{"compound": "Zn on Hf's site near the interface of amorphous HfO2 on amorphous InGaZn4O7", "system": "1.1 Å into the amorphous HfO2 from interface 2, at a site bonded to 6 O", "method": "HSE06", "remark": "one site in one model; a metastable level; not converged with the cell's size; this method missed its lab check; includes rebonding", "vertical level above valence band of amorphous InGaZn4O7 (charge -1 to -2) [eV]": 2.77, "relaxation energy after the vertical transition (charge -1 to -2) [eV]": 1.55, "mass-weighted displacement ΔQ between the charge states (-1/-2) [amu^½ Å]": 4.4}